DFT results

| formula | space group | system | theory | remark | result |
|---|---|---|---|---|---|
| TaC | Fm-3m | free-standing wire, 0.43 nm across and running along [111],, modeled as a periodic Ta$_5$C$_5$ cell of 10 atoms | r2SCAN | not checked against measurements; partly reconstructed from the ideal cut; magnetic here, unlike the bulk, perhaps spuriously | formation energy per atom relative to the parent bulk crystal at 0 K 2.319 eV per atom; excess energy per unit nominal surface area at 0 K 3.57 J/m² |
| alpha-Al2O3 | R-3c | Ca on Al's site next to N on O's site, charge -1, spin 1/2, about C1 symmetry, nucleus: N with 3 Al at 1.86 to 1.96 Å and 1 Ca at 2.31 Å, part of the defect and with the most spin | PBEsol on HSE06 geometries | - | a$_{iso}$(¹⁴N) 17.4 MHz; dipolar hyperfine coupling T of ¹⁴N (A∥ = A$_{iso}$ + 2T) 36.3 MHz; ¹⁴N NQCC 5.64 MHz; spin-up minus spin-down electron count in the atom's Voronoi cell 0.788 electrons |
| β-Si3N4 | P63/m | Mg on Si's site next to Ti on Si's site, net spin 0 μB at charge -2 and 1 μB at charge -3 | HISS | the pair isn't bound at some charges | generalised configuration coordinate offset ΔQ between the -2 and -3 charge states 0.96 amu^½ Å; maximum atomic displacement between charge states -2 and -3 0.10 angstrom |
| bixbyite In2O3 | Ia-3 | Rh on In's site, on the In site with 6 O neighbours at a mean 2.18 Å, net spin 2 μB at charge +2 and 1 μB at charge +1 | HISS | the carrier changes its orbital on the way; the host also self-traps holes; such barriers missed their lab check, and real ones can be far lower | hole capture barrier from Marcus theory (initial charge state +1) 0.03 eV |
| elementary step Mo(NH)I$_3$* → MoNI$_3$* + H* on β-Mo$_2$N(001) (Mo/N termination) | - | - | harmonic transition-state theory on rev-vdW-DF2 | this method missed its lab check on barriers; the program warned about an electronic state; further bonds break past the saddle | decadic logarithm of the forward rate coefficient in s⁻¹ at 200 °C 3.8; decadic logarithm of the forward rate coefficient in s⁻¹ at 300 °C 5.5; decadic logarithm of the forward rate coefficient in s⁻¹ at 400 °C 6.6; log₁₀(k_−1/s⁻¹), reverse step, per site with θ = 1 for each reacting adsorbate, T = 300 °C 1.9 |
| adsorbed B$_2$H$_6$ on θ-phase TaN(0001) with every next-layer N site taken by NH | - | 1.12 intact molecules per nm² | r2SCAN+rVV10 | an idealized termination | net Bader charge of the adsorbate -0.03 e; work function shift upon adsorption 0.13 eV |
| amorphous indium-zinc oxide (1:1 In:Zn) | - | O atom (bonded to 1 In and 3 Zn; 2.81 Å from the defect) at an O vacancy with one H 4.1 Å away (charge -1; as H on metal; the missing O was bonded to 2 In and 2 Zn; the metals nearest to the vacant site are Zn at 1.6 Å, In at 1.8 Å, In at 2.5 Å, In at 3.1 Å and Zn at 3.3 Å) | HSE06 on r2SCAN geometries | such values missed their lab check; a learned potential made the glass; metals trap two of the electrons, and in HSE06 such forms are almost never as stable as charge +1 | ¹⁷O quadrupole coupling C_Q (eQV_zz/h) 2.16 MHz |
| amorphous Ga-Zn oxide (Ga:Zn = 1:1) | - | Zn atom (bonded to 4 O; 3.80 Å from the defect) at interstitial H (charge -1; as H on metal; nearest metals Zn at 1.6 Å, Zn at 1.8 Å, Ga at 3.1 Å, Ga at 3.2 Å and Zn at 3.3 Å) | r2SCAN | not checked against measurements; a learned potential made the glass; usually not the lowest form at this charge; without the cell's charged background, about 0.2 eV higher per unit of positive charge; with the core hole its sign may differ | initial-state zinc 1s core-electron binding energy minus its mean value in the film without defects -0.70 eV; initial-state contribution to the Zn 1s binding energy shift, referenced to the same atom with no defect present 0.10 eV |
| gas-phase silylation Ir(acac)3 + SiH4 → Ir(SiH3)(acac)2 + Hacac | - | Hacac: acetylacetone (enol), acac: acetylacetonate | ωB97X-D3(BJ) | - | Δ$_r$S(298 K, 1 bar) 67.0 J/(mol K); ΔZPE_rxn 7.5 kJ mol⁻¹ |
| aqueous reaction of H$_3$PO$_4$ with B(OH)$_2$-OSi(OH)$_3$ (a model cluster for borosilicate glass) that breaks the B–O bond | - | 1 extra explicit H2O, etchant concentration 1 mol/L, stepwise via adduct | ωB97M-V/SMD//B3LYP-D4 | this method missed its lab check | Δ‡G at 25 °C (greatest increase from the reactants or any preceding local minimum) 49.8 kJ mol⁻¹; per-bond log10 TST rate (rate in s⁻¹) for 1 M etchant at T = 25 °C 4.1; dilute-limit log k at 25 °C (k = second-order Eyring rate constant per bond in M⁻¹ s⁻¹) 4.1 |
| amorphous In-Ga oxide (In:Ga = 1:5) | - | O atom (bonded to 2 In and 1 Ga; 2.44 Å from the defect) at an O vacancy (charge +2; the missing O was bonded to 1 In and 2 Ga; nearest metals In at 1.9 Å, Ga at 2.0 Å, Ga at 2.6 Å, Ga at 2.7 Å and In at 3.3 Å) | r2SCAN | such values missed their lab check; a learned potential made the glass; includes a lasting rearrangement of the glass | ¹⁷O quadrupole coupling C_Q (eQV_zz/h) 4.31 MHz; asymmetry parameter of the nuclear quadrupole interaction 0.28 |
| MgO | Fm-3m | Co on Mg's site, charge 0, spin 3/2, about D2h symmetry, nucleus: Co with 6 O at 2.12 to 2.13 Å, part of the defect and with the most spin | DD-PBE0 on HSE06 geometries | - | spin-up minus spin-down electron count in the atom's Voronoi cell 2.752 electrons |
| amorphous indium gallium zinc oxide with an atomic ratio of In:Ga:Zn = 5:1:3 | - | O atom (of a hydroxyl; neighbours In at 2.10 Å (which has 5 O), In at 2.23 Å (6 O); H at 0.969 Å; 0.97 Å from the defect) at interstitial H (charge -1; as a hydroxyl; nearest metals In at 2.5 Å, In at 2.6 Å, In at 2.6 Å, Ga at 2.7 Å and Zn at 3.0 Å) | HSE06 ΔSCF on r2SCAN geometries | a learned potential made the glass; it may ionize in a larger cell; metals trap two of the electrons, and in HSE06 such forms are almost never as stable as charge +1; without the cell's charged background, about 0.2 eV higher per unit of positive charge | O 1s chemical shift in binding energy, referenced to the average of all O sites in the defect-free film 1.68 eV |
| amorphous indium gallium zinc oxide with an atomic ratio of In:Ga:Zn = 1:4:1 | - | Ga atom (bonded to 5 O; 3.23 Å from the defect) at interstitial H (charge +1; as a hydroxyl; nearest metals Zn at 2.4 Å, In at 2.7 Å, In at 2.8 Å, Zn at 2.9 Å and Ga at 3.2 Å) | r2SCAN | such values missed their lab check; a learned potential made the glass | ⁷¹Ga QCC (C_Q) 11.0 MHz; asymmetry parameter of the nuclear quadrupole interaction 0.18 |
| atomic Cl adsorbate on the Si termination of CoSi$_2$(111) after preadsorption of CH$_3$ to a surface density of 5.4 per nm² | - | A = 1.12 nm² | r2SCAN+rVV10//rev-vdW-DF2 | the same calculation in rev-vdW-DF2 missed its lab check on clean surfaces; the surface itself rearranges; the layer rearranges into a lower form than its reference | adsorbate binding energy (negative = attractive) -3.79 eV; change in adsorption energy relative to the clean surface (positive = weaker binding) -0.42 eV |
| GaAs | - | Si$_{As}$–Si$_{As}$ center, charge 0, atom: As with 4 Ga at 2.43 to 2.47 Å, 4.0 Å from the defect | r2SCAN ΔSCF | such values missed their lab check; the ground state's spin is unsure; one k-point can split like atoms by about 0.3 eV | As 3d initial-state CLS vs. defect-free bulk -0.18 eV |
| amorphous indium gallium zinc oxide with an atomic ratio of In:Ga:Zn = 3:2:1 | - | Ga atom (bonded to 5 O; 3.13 Å from the defect) at interstitial H (charge -1; as H on metal; nearest metals In at 1.8 Å, In at 1.9 Å, Ga at 2.9 Å, Ga at 3.0 Å and Ga at 3.1 Å) | r2SCAN | not checked against measurements; a learned potential made the glass; usually not the lowest form at this charge; includes a lasting rearrangement of the glass; without the cell's charged background, about 0.2 eV higher per unit of positive charge; with the core hole its sign may differ | initial-state gallium 1s core-electron binding energy minus its mean value in the film without defects -0.14 eV; initial-state contribution to the Ga 1s binding energy shift, referenced to the same atom with no defect present -0.34 eV |
| perovskite-type CaTiO$_3$/CaZrO$_3$ superlattice with (111) interfaces | - | alternating 2 and 2 cation planes, zero stress, space group Pc | DD-PBE0 on r2SCAN+rVV10 geometries | not checked against measurements | calculated E$_{gap}$ 4.57 eV |
| unmodified GaN (10-10) surface | - | ordered monolayer of the amine C12H27N (R-NH2 → RNH2*, R = dodecyl), coverage 3.04 molecules nm⁻², 1 per surface cell | BEEF-vdW on rev-vdW-DF2 geometries | this kind of calculation missed its lab check; such changes were mostly too negative; protons moved, so the layer isn't quite the equation's product | ΔWF upon coating (vacuum-level offset, band bending not included) -0.64 eV |
| ZrSi$_2$ | Cmcm | C49 phase (c < a < b setting), uniaxial tension along [100], lateral stresses relaxed | r2SCAN | - | tensile stress (true) at 1% extension 2.00 GPa; tensile stress (true) at 2.5% extension 4.82 GPa; tensile stress (true) at 5% extension 9.22 GPa; tensile stress (true) at 7.5% extension 13.2 GPa |
| Si2N2O | - | recoiling O atom, sinoite structure, axes c < b < a, bonded to 2 Si, 200-atom cell at 0 K, kicked about 3° off [001], 79° from pointing at a bonded neighbour, on a line that passes 0.2 Å from the O atom 4.8 Å ahead, one trajectory after a recoil of 17.2 eV | r2SCAN | not checked against measurements | stored defect energy after relaxation 8.60 eV |
| Si$_3$H$_8$* → SiH$_3$SiH$_2$SiH$_2$* + H* reaction on dmap-precovered (1.9 dmap/nm²) NiSi(111) with Ni/Si termination | - | 1.54 nm² cell, dmap: 1-dimethylamino-2-propoxide | harmonic transition-state theory on rev-vdW-DF2 | this method missed its lab check on clean surfaces' barriers; the layer has a lower arrangement that the search missed; getting through the layer probably has a higher barrier; no saddle, as the path falls straight to the products | log10(reaction probability per collision from the gas) at 300 °C, site blocking by the layer ignored -0.5 |
| Ir | Fm-3m | isolated 3.11 nm thick (111) slab, 14-atomic-layer slab, ordered F adsorption on the top side at a coverage of 7.8 × 10¹⁴ atoms/cm² | r2SCAN | - | density of states at the Fermi energy per conductor atom 0.991 states/(eV atom) |
| amorphous indium-gallium oxide (1:2 In:Ga) | - | O atom (bonded to 1 In and 2 Ga; 3.88 Å from the defect) at an O vacancy (charge +2; the missing O was bonded to 1 In and 2 Ga; nearest metals Ga at 1.8 Å, In at 2.1 Å, Ga at 2.6 Å, Ga at 3.2 Å and In at 3.3 Å) | r2SCAN | such values missed their lab check; a learned potential made the glass; includes a lasting rearrangement of the glass | ¹⁷O quadrupole coupling C_Q (eQV_zz/h) 6.44 MHz; asymmetry parameter of the nuclear quadrupole interaction 0.14 |
| amorphous indium-zinc oxide (5:1 In:Zn) | - | O atom (bonded to 3 In and 1 Zn; 2.69 Å from the defect) at an O vacancy holding one H (charge +1; as H on metal; the missing O was bonded to 4 In; nearest metals In at 2.0 Å, In at 2.4 Å, In at 2.4 Å, In at 2.9 Å and In at 3.4 Å) | r2SCAN | such values missed their lab check; a learned potential made the glass; the sign means little, as η is near 1 | ¹⁷O quadrupole coupling C_Q (eQV_zz/h) -2.61 MHz; asymmetry parameter of the nuclear quadrupole interaction 0.98 |
| germanium-doped diamond (Fd-3m, 0.781% of C sites substituted, 1.4×10²¹ cm⁻³) | - | regularly spaced neutral dopants, constrained to the pristine r2SCAN cell, no SO coupling | TASK on r2SCAN geometries | not checked against measurements | host-band free-carrier density normalised to the dopant density 0.00 |
| intermediate in the aqueous oxidation of the Ge-Ge bond of Ge(OGeH3)3-GeH3 (a cluster model of germanium under its native oxide) by H2O2 | - | 3 further explicit waters, etchant at 1 mol/L, multistep oxidation; at this point: adduct | ωB97M-V/SMD//B3LYP-D4 | - | bond order (Wiberg) of the Ge–Ge linkage to the departing fragment 0.88; IAO partial charge of the central Ge 1.30 e; IAO atomic charge on the departing Ge atom 0.24 e |
| amorphous indium gallium zinc oxide with an atomic ratio of In:Ga:Zn = 3:1:1 | - | O atom (bonded to 3 In; 2.52 Å from the defect) at an O vacancy with one H 2.8 Å away (charge -1; as H on metal; the missing O was bonded to 3 In and 1 Ga; the metals nearest to the vacant site are Ga at 1.4 Å, In at 2.0 Å, In at 2.5 Å, In at 3.6 Å and Ga at 3.9 Å) | r2SCAN | not checked against measurements; a learned potential made the glass; metals trap two of the electrons, and in HSE06 such forms are almost never as stable as charge +1; without the cell's charged background, about 0.2 eV higher per unit of positive charge; with the core hole its sign may differ | initial-state oxygen 1s core-electron binding energy minus its mean value in the film without defects -0.12 eV; initial-state contribution to the O 1s binding energy shift, referenced to the same atom with no defect present 0.36 eV |
| (CH3)2NNH2 on the (111) surface of rhodium precovered with 9.9 CO species per nm² | - | 1.01 nm² cell | rev-vdW-DF2 | - | shortest adsorbate-to-substrate N–Rh bond distance 2.12 angstrom; length of the C–N bond in the adsorbed state 1.48 angstrom; adsorbate N–N bond length 1.48 angstrom |
| •Ge≡Ge3 defect near the GeO$_2$/Ge(111) interface | - | located in Ge, interface 2 at a distance of 0.8 Å | r2SCAN | one site in one model; shallow levels aren't counted | charge state stable for all Fermi levels in the Ge band gap -1 e |
| reaction Cu(hfac)(vtms)* + H* → Cu(vtms)* + Hhfac* on Cu(111) | - | Hhfac: hexafluoroacetylacetone (enol), hfac: hexafluoroacetylacetonate, vtms: vinyltrimethylsilane, SiC5H12 | harmonic transition-state theory on optB88-vdW//rev-vdW-DF2 | the same calculation in rev-vdW-DF2 missed its lab check on barriers; the saddle is only one stage's, and another may be higher; DFT didn't follow the whole path | log10 of the forward rate constant in s⁻¹ at 200 °C, per site at unit coverages 4.1; log10 of the forward rate constant in s⁻¹ at 300 °C, per site at unit coverages 5.7; log10 of the forward rate constant in s⁻¹ at 400 °C, per site at unit coverages 6.9; log₁₀(k_−1/s⁻¹), reverse step, per site with θ = 1 for each reacting adsorbate, T = 300 °C 10.3 |
| amorphous phase of Ta$_3$N$_5$ | - | reaction Ta-N + H2 → Ta-H + H-N of one molecule with one Ta-N bond, one reaction site selected for a low transition state, bond length 2.2 Å, 6 N on the attacked Ta, 4 Ta on the leaving N, angles to that bond at N of 96°, 98° and 160° | PBE0-D3(BJ) on r2SCAN+rVV10 geometries | a learned potential made the glass; the attacked bond doesn't fully break | calculated supercell bandgap at the Γ point in the transition state 2.98 eV; calculated E$_g$(Γ) of the product cell 3.06 eV |